DFT results

Task: estimate the scalar-relativistic PBE0 result for the isolated neutral Sc–Cu diatomic system (lowest electronic state found, relative to the separate atoms) (remark: not checked against measurements).
Answer: interaction energy (0.2 Å apart) 11223.9 eV, interaction energy (0.25 Å apart) 6836.8 eV, interaction energy (0.3 Å apart) 4389.4 eV, interaction energy (0.35 Å apart) 2971.1 eV, interaction energy (0.4 Å apart) 2106.2 eV and interaction energy (0.45 Å apart) 1537.7 eV

Q: What does scalar-relativistic Hartree-Fock give for an isolated pair of neutral H and Hg atoms (lowest electronic state found, relative to the separate atoms) (remark: not checked against measurements)?
A: The interaction energy (0.3 Å apart) is 538.4 eV, the interaction energy (0.35 Å apart) is 372.9 eV, the interaction energy (0.4 Å apart) is 264.9 eV, the interaction energy (0.45 Å apart) is 191.4 eV, the interaction energy (0.5 Å apart) is 140.3 eV and the interaction energy (0.6 Å apart) is 78.30 eV.

Task: estimate the scalar-relativistic MP2 result for the isolated neutral Ar–Ba diatomic system (lowest electronic state found, relative to the separate atoms) (remark: not checked against measurements).
Answer: interaction energy (2.6 Å apart) 0.953 eV, interaction energy (2.8 Å apart) 0.530 eV, interaction energy (3 Å apart) 0.323 eV, interaction energy (3.25 Å apart) 0.195 eV, interaction energy (3.5 Å apart) 0.124 eV and interaction energy (3.75 Å apart) 0.076 eV

Task: estimate the scalar-relativistic r2SCAN result for the isolated neutral Cl–Pb diatomic system (lowest electronic state found, relative to the separate atoms) (remark: not checked against measurements; lacks spin-orbit coupling, which matters here).
Answer: interaction energy (1 Å apart) 167.0 eV, interaction energy (1.1 Å apart) 110.6 eV, interaction energy (1.2 Å apart) 73.93 eV, interaction energy (1.3 Å apart) 49.19 eV, interaction energy (1.4 Å apart) 32.16 eV and interaction energy (1.5 Å apart) 20.35 eV

Task: estimate the scalar-relativistic MP2 result for the isolated neutral Pd–Re diatomic system (lowest electronic state found, relative to the separate atoms) (remark: not checked against measurements; lacks spin-orbit coupling, which matters here; less sure, as one determinant describes the pair poorly).
Answer: interaction energy (1.8 Å apart) 3.790 eV and interaction energy (2 Å apart) 0.244 eV

Task: estimate the scalar-relativistic r2SCAN result for the isolated neutral Li–Be diatomic system (lowest electronic state found, relative to the separate atoms) (remark: not checked against measurements).
Answer: interaction energy (0.05 Å apart) 2667.1 eV, interaction energy (0.07 Å apart) 1733.7 eV, interaction energy (0.1 Å apart) 1069.5 eV, interaction energy (0.125 Å apart) 778.5 eV, interaction energy (0.15 Å apart) 595.2 eV and interaction energy (0.2 Å apart) 381.0 eV

Task: estimate the scalar-relativistic Hartree-Fock result for the isolated neutral Na–Ca diatomic system (lowest electronic state found, relative to the separate atoms) (remark: not checked against measurements).
Answer: interaction energy (2.6 Å apart) 1.172 eV, interaction energy (2.8 Å apart) 0.702 eV, interaction energy (3 Å apart) 0.381 eV and interaction energy (3.25 Å apart) 0.136 eV

Task: estimate the scalar-relativistic CCSD(T) result for the isolated neutral Se–Ru diatomic system (lowest electronic state found, relative to the separate atoms) (remark: not checked against measurements).
Answer: interaction energy (1 Å apart) 171.1 eV, interaction energy (1.1 Å apart) 106.6 eV, interaction energy (1.2 Å apart) 65.45 eV, interaction energy (1.3 Å apart) 39.47 eV, interaction energy (1.4 Å apart) 23.14 eV and interaction energy (1.5 Å apart) 12.82 eV

Task: estimate the scalar-relativistic ωB97M-V result for the isolated neutral Li–V diatomic system (lowest electronic state found, relative to the separate atoms) (remark: not checked against measurements).
Answer: interaction energy (2.2 Å apart) -0.903 eV

Task: estimate the scalar-relativistic MP2 result for the isolated neutral Ge–Ag diatomic system (lowest electronic state found, relative to the separate atoms) (remark: not checked against measurements).
Answer: interaction energy (0.8 Å apart) 428.3 eV, interaction energy (0.9 Å apart) 270.1 eV, interaction energy (1 Å apart) 168.8 eV, interaction energy (1.1 Å apart) 103.9 eV, interaction energy (1.2 Å apart) 64.09 eV and interaction energy (1.3 Å apart) 39.61 eV

Q: What does scalar-relativistic ωB97M-V give for the isolated neutral Ti–V diatomic system (lowest electronic state found, relative to the separate atoms) (remark: not checked against measurements)?
A: The interaction energy (0.5 Å apart) is 968.9 eV, the interaction energy (0.6 Å apart) is 531.5 eV, the interaction energy (0.7 Å apart) is 285.3 eV, the interaction energy (0.8 Å apart) is 162.8 eV, the interaction energy (0.9 Å apart) is 97.70 eV and the interaction energy (1 Å apart) is 58.00 eV.

Task: estimate the scalar-relativistic LDA result for the isolated neutral B–Kr diatomic system (lowest electronic state found, relative to the separate atoms) (remark: not checked against measurements).
Answer: interaction energy (1.5 Å apart) 4.836 eV, interaction energy (1.6 Å apart) 3.195 eV, interaction energy (1.8 Å apart) 1.380 eV, interaction energy (2 Å apart) 0.524 eV, interaction energy (2.2 Å apart) 0.108 eV and interaction energy (2.4 Å apart) -0.082 eV

Task: estimate the scalar-relativistic CCSD(T) result for the isolated neutral C–Si diatomic system (lowest electronic state found, relative to the separate atoms) (remark: not checked against measurements; less sure, as one determinant describes the pair poorly).
Answer: interaction energy (1.2 Å apart) 4.696 eV and interaction energy (1.3 Å apart) 0.750 eV

Q: What does scalar-relativistic r2SCAN give for the isolated neutral Ne–Au diatomic system (lowest electronic state found, relative to the separate atoms) (remark: not checked against measurements)?
A: The interaction energy (0.6 Å apart) is 660.0 eV, the interaction energy (0.7 Å apart) is 385.7 eV, the interaction energy (0.8 Å apart) is 235.2 eV, the interaction energy (0.9 Å apart) is 146.9 eV, the interaction energy (1 Å apart) is 92.91 eV and the interaction energy (1.1 Å apart) is 59.38 eV.

Task: estimate the scalar-relativistic CCSD(T) result for the isolated neutral Ne–Ni diatomic system (lowest electronic state found, relative to the separate atoms) (remark: not checked against measurements).
Answer: interaction energy (1.6 Å apart) 2.213 eV, interaction energy (1.8 Å apart) 1.145 eV, interaction energy (2.2 Å apart) 0.389 eV, interaction energy (2.4 Å apart) 0.273 eV and interaction energy (2.6 Å apart) 0.192 eV

Task: estimate the scalar-relativistic MP2 result for the isolated neutral Ar–Mn diatomic system (lowest electronic state found, relative to the separate atoms) (remark: not checked against measurements).
Answer: interaction energy (0.25 Å apart) 5421.8 eV, interaction energy (0.3 Å apart) 3552.1 eV, interaction energy (0.35 Å apart) 2406.6 eV, interaction energy (0.4 Å apart) 1674.3 eV, interaction energy (0.45 Å apart) 1202.8 eV and interaction energy (0.5 Å apart) 892.4 eV